Calculations on K₃F₂Br (Immm) with PBEsol yield a mean electronic relative permittivity of 2.263 and a long-wavelength refractive index (mean over directions) of 1.504.